{"compound": "CaZrO2Se", "space_group": "P4/mmm", "method": "MACE-MPA-0 (machine-learned potential)", "volume [Å³/atom]": 19}